Cd3HgS4 in Amm2 (+1.5% biaxial strain in the (010) plane, other dimensions held) was studied in DFT-HSE06, where its average nearest-neighbor distance equals 2.550 Å, its minimum first-shell distance around Hg equals 2.551 Å and its maximum first-shell Hg–neighbour separation r$_{max}$ equals 2.646 Å.
Within DFT-r2SCAN, Au$_2$GaGe$_2$ in Cmc2$_1$ is found to have a lowest zone-center optical phonon frequency (negative if imaginary) of 37.12 cm⁻¹.
Within r2SCAN+rVV10, ordered MoS$_{0.25}$Se$_{0.75}$Te in Cm is found to have a cell volume per atom of 23.0 A^3/atom.
Within DFT-r2SCAN, CuClI in P$\bar{1}$ (P$\bar{1}$-ordered, unlike-pair fraction 62%) is found to have a calculated bandgap of 0.00 eV.
Within DFT-PBEsol, HfFeAuSi2 in I-4m2 is found to have an average DOS within approximately ±0.2 eV of the Fermi level of 0.601 states/eV per atom, a G$_H$ of 72.20 GPa, a Young's modulus E in the Hill approximation of 191.8 GPa, an elastic constant C$_{11}$ of 257.5 GPa, an elastic constant C$_{12}$ of 152.9 GPa and an elastic constant C$_{13}$ of 136.5 GPa.
HgTa$_2$O$_6$ in P4$_2$/mnm ((001) in-plane biaxial strain of -3%) was studied in TM, where its cell volume per atom equals 12.5 A^3/atom.
ordered Mg$_{0.2}$Cd$_{0.6}$Zn$_{0.2}$S$_{0.6}$Se$_{0.4}$ in P1 (P1-ordered, unlike-pair fraction 45%) was studied in r2SCAN+SOC (remark: doubtful: it includes the strain energy of another functional's geometry), where its enthalpy of formation equals -0.97 eV per atom.
BaSrPb in P4/nmm (using the BaCaPb cell parameters) was studied in HISS, where its B$_0$ equals 32 GPa.
Within PET-OMat-S (machine-learned potential), VWB$_2$ in Amm2 is found to have a G$_H$ of 208.3 GPa, a Young's modulus E in the Hill approximation of 505.8 GPa, a Hill-averaged Poisson ratio of 0.214, a longitudinal sound speed in the polycrystalline material of 7.256 km/s, a transverse wave speed c$_T$ in a polycrystalline solid of 4.377 km/s and an elastic-constant Debye temperature T$_D$ of 673.6 K.
B$_{13}$O$_2$ in R$\bar{3}$m was studied in r2SCAN-L, where its cell volume per atom equals 7.4 A^3/atom.
Ni$_5$Pd in P4/mmm (FM ordering) was studied in DFT-PBEsol, where its enthalpy of formation equals 0.04 eV per atom.
Within SevenNet-l3i5 (machine-learned potential), Hf$_6$SiGe$_5$ in C2 is found to have a B$_0$ of 127 GPa.
RuCoPbO6 in P312 (-1.5% uniaxial strain along [0001]) was studied in DFT-r2SCAN, where its average DOS within approximately ±0.2 eV of the Fermi level equals 0.309 states/eV per atom, its near-E$_F$ spin polarization equals 73.41 % and its maximum local spin moment equals 1.156 Bohr magnetons.
HgMg$_2$S$_2$Se in P3m1 was studied in DFT-PBEsol, where its elastic constant C$_{13}$ equals 38.34 GPa, its elastic constant C$_{33}$ equals 84.61 GPa, its elastic constant C$_{44}$ equals 13.76 GPa, its Hill-averaged Poisson ratio equals 0.367, its longitudinal sound speed in the polycrystalline material equals 4.138 km/s and its transverse wave speed c$_T$ in a polycrystalline solid equals 1.895 km/s.
Nb3WO6 in R3 was studied in DFT-r2SCAN, where its enthalpy of formation equals -2.21 eV per atom.
LaGeNbO$_6$ in P$\bar{3}$1c was studied in DFT-r2SCAN, where its effective mass of electrons equals 1.21 m0.
Sr$_3$Al$_2$Ge$_2$ in Immm was studied in PET-OMAD-S (machine-learned potential), where its cell volume per atom equals 27.5 A^3/atom.
NpOs2Si2 in I4/mmm was studied in DFT (LDA), where its magnetic moment equals 0.64 Bohr magnetons per atom.
Within PET-OMAD-S (machine-learned potential), scheelite-type BaWO4 in I41/a is found to have a cell volume per atom of 16.5 A^3/atom.
ZnPbSi$_4$N$_2$ in P$\bar{6}$m2 was studied in optB88-vdW, where its enthalpy of formation equals 0.21 eV per atom.
Zr$_3$W$_2$ in I4/mmm (uniaxially strained by -0.8% along [001]) was studied in r2SCAN+SOC, where its cell volume per atom equals 19.8 A^3/atom.
C$_6$H$_{15}$N$_3$O$_7$ in P2$_1$ (at 3 gigapascals) was studied in HSE06+D3(BJ), where its calculated minimum direct band gap equals 5.795 eV.
Ti2AlN in P63/mmc was studied in MS2, where its average DOS within approximately ±0.2 eV of the Fermi level equals 0.436 states/eV per atom.
Fe$_3$CoPdMn in P3m1 was studied in PET-OMat-S (machine-learned potential), where its G$_H$ equals 52.99 GPa, its Young's modulus E in the Hill approximation equals 139.7 GPa, its elastic constant C$_{11}$ equals 231.2 GPa, its elastic constant C$_{12}$ equals 96.55 GPa, its elastic constant C$_{13}$ equals 71.14 GPa and its elastic constant C$_{33}$ equals 214.1 GPa.
MnFe$_2$Co$_3$ in C2/m was studied in MACE-MPA-0 (machine-learned potential), where its lowest zone-center optical phonon frequency (negative if imaginary) equals 104.1 cm⁻¹.
Within PBE0-1/3, orthorhombic germanium monosulfide in Pnma ([010]–[001] shear strain: +1.8%) is found to have a strong-absorption onset (α = 10 μm⁻¹) of 3.781 eV, a spectral reflectance at 589 nm of 25.68 %, an optical constant n at 589 nm of 3.055, an optical constant n at 193 nm of 3.288 and an extinction coefficient κ (λ = 193 nm) of 2.769. Experimentally, unstrained GeS (Pnma) has a refractive index of 3.267 (at 589 nm).
Within DFT-r2SCAN, Cs2YScSe4 in P-3m1 is found to have a cell volume per atom of 31.0 A^3/atom.
Within DFT-r2SCAN, zinc-blende gallium antimonide in F$\bar{4}$3m ((001) in-plane biaxial strain of -1.6%) is found to have an energy difference ΔE with respect to the unstrained lattice of 4.570 meV atom⁻¹ and a half-trace of the in-plane stress tensor (compression negative) of -1.562 GPa.
Pd$_4$Cu$_3$Ga in Cmmm (Cmmm-ordered, unlike-pair fraction 42%) was studied in DFT (LDA) (remark: doubtful: it includes the strain energy of another functional's geometry), where its energy per atom referenced to the I4/mmm atomic arrangement equals 6.876 meV atom⁻¹.
Within DFT-PBEsol, NpCuAsO in P4/nmm is found to have a cell volume per atom of 14.9 A^3/atom.
Within SevenNet-l3i5 (machine-learned potential), PbMn2F6 in P-31m (remark: without LO-TO splitting) is found to have a highest-frequency Γ mode without LO–TO splitting of 382 cm⁻¹.
Within PBEsol+DMFT, MgFe$_2$B$_2$ in I4/mmm (remark: not the ground state) is found to have a calculated bandgap of 0.00 eV.